Calculated properties

orthorhombic Pb2Si2Ge3C (Fmm2) was studied in DFT (PBEsol) (remark: doubtful: the cell and its end members may not have kept one structure), where its energy of mixing from PbSiGe2 and PbSiC2 in the P-4m2 structure equals 75.52 meV/atom.